Calculations on the reaction [CH3S]* + MoCl5 → Cl* + [CH3S]MoCl4 at a full inhibitor layer of methanethiol (bound by MeSH + OH* → CH3S* + H2O; 4.5 per nm²), less one molecule per cell, on amorphous Al2O3 with 7.2 OH per nm² (1.11 nm² cell, gas at 10 Pa) with transition-state theory on HSE06-D3(BJ)//r2SCAN+rVV10 (remark: not checked against measurements; an unconfirmed saddle; one patch of a glass that a learned potential made; the slab has a lower form; with estimated vibrations) yield an Arrhenius activation energy of the reaction from the adsorbed state at 400 °C of 0.48 eV, a log10 k_fwd (k_fwd in s⁻¹, adsorbed reactant) at 400 °C of 9.6, a log10 of the reverse rate constant in s⁻¹ at 400 °C of 9.5 and a decadic logarithm of the reaction probability per incident molecule at 400 °C of 0.0.

Calculations on the reaction Ru(tmm)(CO)3 → Ru(tmm)(CO)2* + CO (Ru(tmm)(CO)3 = tricarbonyl(trimethylenemethane)ruthenium) at a full inhibitor layer of benzotriazole (bound by benzotriazole + NH2* → C6H4N3* + NH3; 3.4 per nm²) on amorphous Si3N4 with 4.3 NH2 and 4.3 NH per nm² (1.16 nm² cell, gas at 10 Pa) with transition-state theory on ωB97M-V//r2SCAN+rVV10 (remark: not checked against measurements; from a constrained structure, not a true saddle; its edge-sharing tetrahedra may be unusually reactive; one patch of a glass that a learned potential made; the slab has a lower form; with estimated vibrations) yield an Arrhenius activation energy of the reaction from the adsorbed state at 250 °C of 3.30 eV, a log10 k_fwd (k_fwd in s⁻¹, adsorbed reactant) at 250 °C of -18.3 and a decadic logarithm of the reaction probability per incident molecule at 250 °C of -30.3.

With transition-state theory on optB88-vdW//r2SCAN+rVV10, we obtain for the reaction RuO4 → RuO3* + O* at a full inhibitor layer of 1,3-dimethylimidazol-2-ylidene (bound by IMe → C5H7N2* + ½ H2; 3.4 per nm²), less one molecule per cell, on clean Cu(111) (at a gas pressure of 10 Pa, in a 1.48 nm² simulation cell) (remark: not checked against measurements; the inhibitors move aside, over an unknown barrier; with estimated vibrations) an Arrhenius activation energy of the reaction from the adsorbed state at 250 °C of 0.67 eV, a log10 k_fwd (k_fwd in s⁻¹, adsorbed reactant) at 250 °C of 6.7, a log10 of the reverse rate constant in s⁻¹ at 250 °C of 10.6 and a log10 of the site-normalized forward reaction rate in s⁻¹ at 250 °C, treating the reaction as irreversible of 4.3.

With transition-state theory on r2SCAN+rVV10, we obtain for the reaction MoCp2H2 → MoH(C5H5)2* + H* (MoCp2H2 = bis(cyclopentadienyl)dihydridomolybdenum) at a full inhibitor layer of bis(dimethylamino)dimethylsilane (bound by SiMe2(NMe2)2 → SiC4H12N* + C2H6N*; 1.3 per nm²), less one molecule per cell, on bare W(110) (1.48 nm² cell, gas at 10 Pa) (remark: not checked against measurements; with estimated vibrations) an Arrhenius activation energy of the reaction from the adsorbed state at 250 °C of 0.48 eV, a log10 of the prefactor of the reaction from the adsorbed state in s⁻¹ at 250 °C of 13.1, a log10 k_fwd (k_fwd in s⁻¹, adsorbed reactant) at 250 °C of 8.5, a log10 of the reverse rate constant in s⁻¹ at 250 °C of 9.8 and a decadic logarithm of the reaction probability per incident molecule at 250 °C of 0.0.

Calculations on the reaction O-H* + GeCl4 → O-GeCl3* + HCl on methylated amorphous SiO2 (a model of SiOCH), with 2.8 Si-CH3 and 1.4 OH per nm² (1.45 nm² cell, gas at 10 Pa) with transition-state theory on rev-vdW-DF2//r2SCAN+rVV10 (remark: this method missed its lab check on sticking probabilities; one patch of a glass that a learned potential made; the slab may have a lower form) yield an Arrhenius activation energy of the reaction from the adsorbed state at 250 °C of 0.95 eV, a log10 k_fwd (k_fwd in s⁻¹, adsorbed reactant) at 250 °C of 2.2, a log10 of the reverse rate constant in s⁻¹ at 250 °C of 3.6 and a decadic logarithm of the reaction probability per incident molecule at 250 °C of -10.6.

Calculations on the reaction F* + SiMe3(NMe2) → NMe2* + SiMe3F (SiMe3(NMe2) = (dimethylamino)trimethylsilane) on TiN(111) with F adsorbed at full coverage in the would-be N positions of the next layer (at a gas pressure of 10 Pa, in a 0.93 nm² simulation cell) with transition-state theory on optB88-vdW//r2SCAN+rVV10 (remark: r2SCAN+rVV10 missed its lab check on sticking probabilities; a higher saddle may lie on the way; a structure isn't fully relaxed) yield an Arrhenius activation energy of the reaction from the adsorbed state at 250 °C of 3.06 eV, a log10 k_fwd (k_fwd in s⁻¹, adsorbed reactant) at 250 °C of -20.6 and a decadic logarithm of the reaction probability per incident molecule at 250 °C of -32.2.

With transition-state theory on optB88-vdW//r2SCAN+rVV10, we obtain for the reaction Hf(NMe2)4 → C8H23HfN4* + H* (by C-H scission; Hf(NMe2)4 = tetrakis(dimethylamido)hafnium) at a full inhibitor layer of isopropanol (bound by iPrOH → C3H7O* + ½ H2; 3.8 per nm²) on clean Ru(0001) (at a gas pressure of 10 Pa, in a 1.57 nm² simulation cell) (remark: not checked against measurements; an unconfirmed saddle; the inhibitors move aside, over an unknown barrier; with estimated vibrations) an Arrhenius activation energy of the reaction from the adsorbed state at 250 °C of 1.10 eV, a log10 k_fwd (k_fwd in s⁻¹, adsorbed reactant) at 250 °C of -1.9, a log10 of the reverse rate constant in s⁻¹ at 250 °C of 7.3 and a decadic logarithm of the reaction probability per incident molecule at 250 °C of -14.6.

Calculations on the reaction [C6H5N]H* + Hf(NMe2)4 → [C6H5N]Hf(NMe2)3* + HNMe2 (Hf(NMe2)4 = tetrakis(dimethylamido)hafnium) at a full inhibitor layer of aniline (bound by aniline + OH* → C6H6N* + H2O; 4.2 per nm²) on amorphous HfO2 with 6.7 OH per nm² (1.19 nm² cell, gas at 10 Pa) with transition-state theory on optB88-vdW//r2SCAN+rVV10 (remark: not checked against measurements; a higher saddle may lie on the way; an unconfirmed saddle; one patch of a glass that a learned potential made; with estimated vibrations) yield an Arrhenius activation energy of the reaction from the adsorbed state at 250 °C of 1.73 eV, a log10 k_fwd (k_fwd in s⁻¹, adsorbed reactant) at 250 °C of -7.6 and a decadic logarithm of the reaction probability per incident molecule at 250 °C of -18.4.

Calculations on the reaction O-H* + Mo(MeCp)(CO)2(NO) → O-Mo(CO)2(NO)* + MeCpH (Mo(MeCp)(CO)2(NO) = dicarbonyl(methylcyclopentadienyl)(nitrosyl)molybdenum) on hydroxylated monoclinic ZrO2(-111), with 4.5 bridging OH per nm² (1.33 nm² cell, gas at 10 Pa) with transition-state theory on ωB97M-V//r2SCAN+rVV10 (remark: r2SCAN+rVV10 missed its lab check on sticking probabilities; with estimated vibrations) yield an Arrhenius activation energy of the reaction from the adsorbed state at 250 °C of 1.46 eV, a log10 k_fwd (k_fwd in s⁻¹, adsorbed reactant) at 250 °C of -1.0, a log10 of the reverse rate constant in s⁻¹ at 250 °C of 10.2 and a decadic logarithm of the reaction probability per incident molecule at 250 °C of -9.6.

With transition-state theory on optB88-vdW//r2SCAN+rVV10, we obtain for the reaction O-H* + Ru(EtCp)(NC4H4) → O-Ru(EtCp)* + pyrrole (Ru(EtCp)(NC4H4) = (ethylcyclopentadienyl)(pyrrolyl)ruthenium) on amorphous Ta2O5 with 4.7 OH/nm² (at a gas pressure of 10 Pa, in a 1.27 nm² simulation cell) (remark: r2SCAN+rVV10 missed its lab check on sticking probabilities; a lower path may exist; one patch of a glass that a learned potential made; the slab has a lower form) an Arrhenius activation energy of the reaction from the adsorbed state at 250 °C of 1.18 eV, a log10 k_fwd (k_fwd in s⁻¹, adsorbed reactant) at 250 °C of 1.7, a log10 of the reverse rate constant in s⁻¹ at 250 °C of 9.4 and a decadic logarithm of the reaction probability per incident molecule at 250 °C of -0.1.

With transition-state theory on HSE06-D3(BJ)//r2SCAN+rVV10, we obtain for the reaction Ru(tmm)(CO)3 → Ru(tmm)(CO)2* + CO (Ru(tmm)(CO)3 = tricarbonyl(trimethylenemethane)ruthenium) at a full inhibitor layer of (dimethylamino)trimethylsilane (bound by SiMe3(NMe2) + H* → SiC3H9* + C2H7N; 2.5 per nm²) on amorphous Si2N2O with surface coverages of 1.7 nm⁻² for NH2, 3.4 nm⁻² for OH and 3.4 nm⁻² for NH (at a gas pressure of 10 Pa, in a 1.18 nm² simulation cell) (remark: not checked against measurements; a spectator ligand has slipped on or left its metal; from a constrained structure, not a true saddle; its edge-sharing tetrahedra may be unusually reactive; one patch of a glass that a learned potential made; the slab has a lower form; with estimated vibrations) an Arrhenius activation energy of the reaction from the adsorbed state at 250 °C of 2.75 eV, a log10 k_fwd (k_fwd in s⁻¹, adsorbed reactant) at 250 °C of -12.8, a log10 of the reverse rate constant in s⁻¹ at 250 °C of 10.6 and a decadic logarithm of the reaction probability per incident molecule at 250 °C of -26.9.

With transition-state theory on rev-vdW-DF2//r2SCAN+rVV10, we obtain for the reaction [C4H9S]* + MoCl5 → Cl* + [C4H9S]MoCl4 at a full inhibitor layer of butanethiol (bound by BuSH + OH* → C4H9S* + H2O; 5.6 per nm²) on Cu2O(100) with 5.6 bridging OH per nm² (a model of copper's native oxide) (1.43 nm² cell, gas at 10 Pa) (remark: not checked against measurements; a higher saddle may lie on the way; a surface atom is drawn up, over an unknown barrier; from a constrained structure, not a true saddle; includes a rearrangement of the surface; the adsorbed precursor is ionized, so this holds only at about one per cell; the top may be a constrained point on the way into the layer; with estimated vibrations) an Arrhenius activation energy of the reaction from the adsorbed state at 400 °C of 2.90 eV and a log10 k_fwd (k_fwd in s⁻¹, adsorbed reactant) at 400 °C of -8.9.

With transition-state theory on HSE06-D3(BJ)//r2SCAN+rVV10, we obtain for the reaction Si-H* + TiBr4 → Si-Br* + TiHBr3 on Si(100)-(2×1), with one H on each dimer atom (1.18 nm² cell, gas at 10 Pa) (remark: r2SCAN+rVV10 missed its lab check on sticking probabilities) an Arrhenius activation energy of the reaction from the adsorbed state at 250 °C of 0.91 eV, a log10 k_fwd (k_fwd in s⁻¹, adsorbed reactant) at 250 °C of 3.3, a log10 of the reverse rate constant in s⁻¹ at 250 °C of 11.0 and a decadic logarithm of the reaction probability per incident molecule at 250 °C of -8.1.

Calculations on the reaction [C5H7O2]* + Ru(tmm)(CO)3 → [C5H7O2]Ru(tmm)(CO)2* + CO (Ru(tmm)(CO)3 = tricarbonyl(trimethylenemethane)ruthenium) at a full inhibitor layer of acetylacetone (enol) (bound by Hacac → C5H7O2* + H*; 2.6 per nm²) on bare C54 TiSi2(001) surface (at a gas pressure of 10 Pa, in a 1.57 nm² simulation cell) with transition-state theory on optB88-vdW//r2SCAN+rVV10 (remark: not checked against measurements; a higher saddle may lie on the way; from a constrained structure, not a true saddle; the slab has a lower form; with estimated vibrations) yield an Arrhenius activation energy of the reaction from the adsorbed state at 250 °C of 2.69 eV, a log10 k_fwd (k_fwd in s⁻¹, adsorbed reactant) at 250 °C of -14.5 and a decadic logarithm of the reaction probability per incident molecule at 250 °C of -25.9.

With transition-state theory on HSE06-D3(BJ)//r2SCAN+rVV10, we obtain for the reaction C5H7O2* + H2 → Hacac + H* at a full inhibitor layer of acetylacetone (enol) (bound by Hacac + OH* → C5H7O2* + H2O; 2.8 per nm²) on (0001) surface of wurtzite CoO bearing 5.7 bridging OH groups per square nanometre, representing cobalt native oxide (at a gas pressure of 10 Pa, in a 1.40 nm² simulation cell) (remark: r2SCAN+rVV10 missed its lab check on layers' densities and losses; a higher saddle may lie on the way) an Arrhenius activation energy of the reaction from the adsorbed state at 250 °C of 1.27 eV, a log10 k_fwd (k_fwd in s⁻¹, adsorbed reactant) at 250 °C of -0.5, a log10 of the reverse rate constant in s⁻¹ at 250 °C of 12.8 and a decadic logarithm of the reaction probability per incident molecule at 250 °C of -14.4.

Calculations on the reaction MoO2Cl2 → MoOCl2* + O* at a full inhibitor layer of butanethiol (bound by BuSH → C4H9S* + ½ H2; 6.1 per nm²) on bare Co(0001) (1.47 nm² cell, gas at 10 Pa) with transition-state theory on optB88-vdW//r2SCAN+rVV10 (remark: not checked against measurements; from a constrained structure, not a true saddle; the inhibitors move aside, over an unknown barrier; the top may be a constrained point on the way into the layer; with estimated vibrations) yield an Arrhenius activation energy of the reaction from the adsorbed state at 400 °C of 2.79 eV, a log10 k_fwd (k_fwd in s⁻¹, adsorbed reactant) at 400 °C of -8.1, a log10 of the reverse rate constant in s⁻¹ at 400 °C of 4.5 and a log10 of the site-normalized forward reaction rate in s⁻¹ at 400 °C, treating the reaction as irreversible of -17.1.

With transition-state theory on optB88-vdW//r2SCAN+rVV10, we obtain for the reaction SiH2(NEt2)2 → C8H21N2Si* + H* (by C-H scission; SiH2(NEt2)2 = bis(diethylamino)silane) at a full inhibitor layer of butanethiol (bound by BuSH → C4H9S* + ½ H2; 5.9 per nm²) on bare Mo(110) (1.54 nm² cell, gas at 10 Pa) (remark: not checked against measurements; from a constrained structure, not a true saddle; with estimated vibrations) an Arrhenius activation energy of the reaction from the adsorbed state at 250 °C of 5.07 eV, a log10 k_fwd (k_fwd in s⁻¹, adsorbed reactant) at 250 °C of -37.1 and a decadic logarithm of the reaction probability per incident molecule at 250 °C of -50.2.